{"compound": "monoclinic LaY5S6", "space_group": "C2/m, No. 12", "method": "r2SCAN meta-GGA", "ΔE_f [eV per atom]": -2.28}
{"compound": "monoclinic Y2Pd2Ga3", "space_group": "C2/m, No. 12", "method": "r2SCAN meta-GGA", "ΔE_f [eV per atom]": -0.83}
{"compound": "KZnBe2F8", "space_group": "R-3", "method": "r2SCAN meta-GGA", "ΔE_f [eV per atom]": -2.89}
{"compound": "monoclinic Ni6Pt2Ge", "space_group": "C2/m, No. 12", "method": "r2SCAN meta-GGA", "ΔE_f [eV per atom]": -0.09}
{"compound": "monoclinic Ca2NbMoO6", "space_group": "C2/m, No. 12", "method": "r²SCAN+U", "ΔE_f [eV per atom]": -3.00}
{"compound": "orthorhombic Au2O(TeO3)2", "space_group": "Pba2, No. 32", "method": "r²SCAN+rVV10", "ΔE_f [eV per atom]": -0.65}
{"compound": "cubic Fr2NaScI6", "space_group": "Fm-3m, No. 225", "method": "r²SCAN+rVV10", "ΔE_f [eV per atom]": -1.59}
{"compound": "Pd8Si2As", "space_group": "C2/m", "method": "r2SCAN meta-GGA", "ΔE_f [eV per atom]": -0.55}
{"compound": "monoclinic Zr2Cr4Al3C3", "space_group": "C2/c, No. 15", "method": "r2SCAN meta-GGA", "ΔE_f [eV per atom]": -0.45}
{"compound": "Ni4ZnAl3", "space_group": "P4/mmm", "method": "r2SCAN meta-GGA", "ΔE_f [eV per atom]": -0.57}
{"compound": "Ti4FeZn", "space_group": "P4/mmm", "method": "r2SCAN meta-GGA", "ΔE_f [eV per atom]": -0.15}
{"compound": "orthorhombic SrTe2F11", "space_group": "Ibam, No. 72", "method": "r2SCAN meta-GGA", "ΔE_f [eV per atom]": -2.58}